With CCSD(T)//ωB97X-D3(BJ), we obtain for the gas-phase dissociation MeCHO → CH2CHO + H (parent molecule: acetaldehyde) (remark: not checked against measurements) a BDE at 0 K of 4.06 eV.
With PBE0-D3(BJ)//ωB97X-D3(BJ), we obtain for the gas-phase dissociation BH2(iPr) → BH(iPr) + H (remark: not checked against measurements) a BDE at 0 K of 4.26 eV.
With B2GP-PLYP-D3(BJ)//ωB97X-D3(BJ), we obtain for the gas-phase dissociation RuCp(CO) → Ru(CO) + Cp (remark: not checked against measurements) a BDE at 0 K of 3.74 eV.
With r2SCAN-D4//ωB97X-D3(BJ), we obtain for the gas-phase dissociation Sn(OH)2 → Sn(OH) + OH (remark: not checked against measurements) a BDE at 0 K of 4.05 eV.
With CCSD(T)//ωB97X-D3(BJ), we obtain for the reaction Ti(O)H(g) → TiH(g) + O(g) (remark: not checked against measurements; some of this molecule's thresholds have a large triples correction) a BDE at 0 K of 7.26 eV.
With r2SCAN-D4//ωB97X-D3(BJ), we obtain for the gas-phase dissociation TaMeCl → TaCl + CH3 (remark: not checked against measurements; includes a large, rough spin-orbit shift; a ground state's spin is unsure) a BDE at 0 K of 3.19 eV.
Calculations on the gas-phase dissociation SiMe(NCO) → SiMe + NCO with ωB97M-V//ωB97X-D3(BJ) (remark: not checked against measurements) yield a BDE at 0 K of 4.87 eV.
Calculations on InCl3(PH3) → InCl3 + PH3 (gas phase) with ωB97M-V//ωB97X-D3(BJ) (remark: not checked against measurements) yield a BDE at 0 K of 0.67 eV.